formula & symmetry & theory & computed energy band gap [eV] \\
\hline
C$_{16}$H$_{14}$CoN$_{4}$O$_{2}$S$_{2}$ & P$\bar{1}$ & HSE06 & 2.75 \\
AgFrO & I4/mmm & HSE06 & 2.47 \\
RuFeMn$_{2}$ & F$\bar{4}$3m & r2SCAN & 0.00 \\
LaSiBr & P$\bar{3}$m1 & HSE06 & 0.00 \\
Nb4Sn3 & I4/mmm & r2SCAN & 0.00 \\
Fr4CmO4 & C2/m & HSE06 & 1.82 \\
Ni$_{3}$Te$_{4}$ & R$\bar{3}$m & HSE06 & 0.00 \\
VGaInF$_{6}$ & P312 & HSE06 & 3.19 \\
SnGaZnSc & Pmmm & r2SCAN & 0.00 \\
C2H8B2F6LiNO & Cmcm & HSE06 & 9.01 \\
Co$_{4}$Ti$_{3}$Sc & P4/mmm & r2SCAN & 0.00 \\
InY$_{3}$Se$_{2}$ & Immm & HSE06 & 0.00 \\
PaBa$_{3}$NaO$_{6}$ & R$\bar{3}$c & r2SCAN & 3.95 \\
α-Cr$_{2}$CaO$_{4}$ & - & HSE06 & 4.73 \\
PaCr$_{2}$Tl$_{3}$S$_{6}$ & C2/m & HSE06 & 0.00 \\
Ce2MgN2Se2 & C2/m & HSE06 & 1.66 \\
TaAl$_{3}$Sr$_{3}$Si$_{2}$O$_{14}$ & P321 & GW (G0W0@r2SCAN) & 7.53 \\
InPO$_{4}$·H$_{2}$O & P$\bar{1}$ & GW (G0W0@r2SCAN) & 6.87 \\
CdAgRb$_{2}$F$_{6}$ & I4/mmm & HSE06 & 2.27 \\
MnTlNaBr$_{6}$ & P312 & HSE06 & 1.13 \\
LiMnCO$_{7}$S & P2$_{1}$ & r2SCAN+U & 1.93 \\
PaMgSr$_{2}$S$_{5}$ & Cmc2$_{1}$ & HSE06 & 1.80 \\
Fr$_{6}$I$_{2}$Br$_{3}$ & C2/m & HSE06 & 0.00 \\
Fe$_{2}$K$_{9}$S$_{7}$ & P2$_{1}$3 & HSE06 & 2.92 \\